First-principles data

compound & symmetry & system & functional & calculated min. direct gap [eV] \\
\hline
AlB₄N₅ & I-4 & +1.5% biaxial strain in the (001) plane & TM & 4.812 \\
Sc₂AsPSe₈ & C2 & - & HSE06+D3(BJ) & 1.222 \\